First-principles data

We ran r2SCAN+rVV10 on a single Ti adatom on the Au(100) surface (remark: functionals disagree on its spin) and found that its dTS(ad–Au), shortest, lowest-barrier hop is 2.50 angstrom, its vertical distance above the clean surface's outermost atom at the saddle of the minimum-barrier hop is 1.75 angstrom, its atoms-in-molecules (AIM) charge at the saddle point of the minimum-barrier hop is 1.16 e and its magnitude of the Hirshfeld atomic spin population N↑ − N↓ of the adatom at the easiest hop's saddle point is 1.99 Bohr magnetons.